{"formula": "CaTiIrGa", "sg": "F-43m", "xc": "DFT (r2SCAN)", "computed band gap [eV]": 0.86}
{"formula": "Ag1 Au1 Bi2 Sr2", "sg": "P-4m2, No. 115", "case": "-1% uniaxial strain along [100]", "xc": "DFT (r2SCAN)", "V/N [Å³ per atom]": 30.3}